DFT results

At the transition-state theory on optB88-vdW//r2SCAN+rVV10 (no better than guessing on published processes) level, the initial uptake of tetrakis(tert-butoxo)hafnium with no inhibitor on bare Cu(111) versus AlN(0001), with NH2 on three in four of the top Al atoms and NH3 on the rest (precursor at 10 Pa) (remark: r2SCAN+rVV10 missed its lab check on sticking probabilities; first steps on ideal surfaces, not a film's selectivity; the limits are for a further step that takes 1 s or no time; this approach missed its lab check on selectivity) shows a lower limit of the common logarithm of the Cu(111)-to-AlN uptake-rate ratio at 150 °C of -0.5, a lower limit of the common logarithm of the Cu(111)-to-AlN uptake-rate ratio at 250 °C of 4.5, a lower limit of the common logarithm of the Cu(111)-to-AlN uptake-rate ratio at 350 °C of 2.4, an upper limit of log10(R_Cu(111)/R_AlN) for uptake at 150 °C of 7.3, an upper limit of log10(R_Cu(111)/R_AlN) for uptake at 250 °C of 7.5 and an upper limit of log10(R_Cu(111)/R_AlN) for uptake at 350 °C of 6.8.